1. Bi2Sn3As6 (Cm), Al substituting for Sn (site 3 of 3), 1 in 9: DFT-HSE06 (remark: doubtful: it includes the strain energy of another functional's geometry) substitution energy E_sub -0.09 eV